First-principles data

cubic BN (F-43m) with O on 1.56% of the N sites (1.3×10²¹ cm⁻³), periodic array of neutral dopants, at the undoped r2SCAN lattice, no spin-orbit coupling | TASK on r2SCAN geometries (remark: not checked against measurements) | Fermi level relative to the conduction band minimum of the undoped host at the same electron concentration with a jellium background: 0.510 eV
cubic BN (F-43m) with Si on 1.56% of the B sites (1.3×10²¹ cm⁻³), periodic array of neutral dopants, at the undoped r2SCAN lattice, no spin-orbit coupling | r2SCAN meta-GGA (remark: not checked against measurements) | Fermi energy measured from the bottom of the conduction band for rigid filling of the undoped host bands with as many electrons: 0.480 eV | Fermi-level DOS of the undoped crystal in the rigid-band approximation (RBA) at the same electron density n: 4.4e+21 per eV per cm³
α-Ga2O3 (R-3c) with a 3.12% Sn fraction on the Ga sublattice (1.3×10²¹ cm⁻³), periodic dopants in charge state q = 0, undoped lattice parameters from r2SCAN, w/o SOC | TASK on r2SCAN geometries (remark: not checked against measurements) | EF relative to the CB edge: 1.154 eV
bulk ZnO (P63mc) in which phosphorus occupies 2.78% of the zinc positions (impurity density 1.2×10²¹ cm⁻³), periodic array of neutral dopants, undoped r2SCAN lattice, site symmetry m, no SOC | TASK on r2SCAN geometries (remark: not checked against measurements; another form is close in energy, and other methods may prefer it) | Fermi energy measured from the bottom of the conduction band for rigid filling of the undoped host bands with as many electrons: 1.139 eV | Fermi-level DOS of the undoped crystal in the rigid-band approximation (RBA) at the same electron density n: 2e+21 per eV per cm³
Mo_Zn-doped Zn2SnO4 (P4122) at 6.25% site fraction, 1.5×10²¹ Mo/cm³, charge-neutral periodic doping, site bonded to 6 oxygen atoms, cell fixed to the undoped r2SCAN lattice, no spin-orbit interaction | TASK on r2SCAN geometries (remark: not checked against measurements) | Fermi energy measured from the bottom of the conduction band for rigid filling of the undoped host bands with as many electrons: 1.286 eV | Fermi-level DOS of the undoped crystal in the rigid-band approximation (RBA) at the same electron density n: 2.3e+21 per eV per cm³
In2O3 (cubic, Ia-3) with a substitutional I content of 4.8×10²⁰/cm³ (1.04% of O lattice sites), periodic dopants in charge state q = 0, undoped lattice parameters from r2SCAN, w/o SOC | LAK on r2SCAN geometries (remark: not checked against measurements) | Fermi level relative to the conduction band minimum of the undoped host at the same electron concentration with a jellium background: 0.814 eV
InGaZnO4 (R3m) with Sc on 6.25% of the Zn sites (7.7×10²⁰ cm⁻³), crystal with Ga and Zn in separate layers, periodic array of neutral dopants, at the undoped r2SCAN lattice, no spin-orbit coupling | r2SCAN meta-GGA (remark: not checked against measurements) | EF relative to the CB edge: 0.981 eV
InGaZnO4 (R3m) with As on 11.1% of the Zn sites (1.4×10²¹ cm⁻³), crystal with Ga and Zn in separate layers, periodic array of neutral dopants, at the undoped r2SCAN lattice, site symmetry 1, no spin-orbit coupling | HSE06 on r2SCAN geometries (remark: not checked against measurements; another form is close in energy, and other methods may prefer it) | EF relative to the CB edge: 1.162 eV
α-Ga2O3 (R-3c) with a 2.08% F fraction on the O sublattice (1.3×10²¹ cm⁻³), periodic dopants in charge state q = 0, undoped lattice parameters from r2SCAN, w/o SOC | LAK on r2SCAN geometries (remark: not checked against measurements) | Fermi energy measured from the bottom of the conduction band for rigid filling of the undoped host bands with as many electrons: 1.258 eV | Fermi-level DOS of the undoped crystal in the rigid-band approximation (RBA) at the same electron density n: 2e+21 per eV per cm³
GaAlAs2 (P-4m2) at a substitutional Si doping level of 1.4×10²¹/cm³ (12.5% of Ga positions), ordered alloy supercell, periodic charge-neutral doping, pristine r2SCAN lattice constants, SOC not included | HSE06 on r2SCAN geometries (remark: not checked against measurements) | Fermi energy measured from the bottom of the conduction band for rigid filling of the undoped host bands with as many electrons: 0.515 eV | Fermi-level DOS of the undoped crystal in the rigid-band approximation (RBA) at the same electron density n: 7e+21 per eV per cm³
GaAlAs2 (P-4m2) with S on 3.12% of the As sites (6.8×10²⁰ cm⁻³), ordered alloy, periodic array of neutral dopants, at the undoped r2SCAN lattice, no spin-orbit coupling | TASK on r2SCAN geometries (remark: not checked against measurements; the sampled k-points may miss some valleys) | Fermi level relative to the conduction band minimum of the undoped host at the same electron concentration with a jellium background: 0.459 eV
3C-SiC:S (F-43m, 1.56% of Si sites, [S] = 7.6×10²⁰ cm⁻³), ordered neutral dopants, r2SCAN lattice parameters of the pristine host, site symmetry -43m, spin-orbit coupling neglected | r2SCAN meta-GGA (remark: not checked against measurements; another form is close in energy, and other methods may prefer it) | Fermi energy measured from the bottom of the conduction band for rigid filling of the undoped host bands with as many electrons: 0.643 eV | Fermi-level DOS of the undoped crystal in the rigid-band approximation (RBA) at the same electron density n: 4e+21 per eV per cm³